Calculated properties

[LDA] ordered In4Se1.25S1.75 (Pm): E_mix (ref. In4Se3 and In4S3, both Pnnm) = 4.204 meV/atom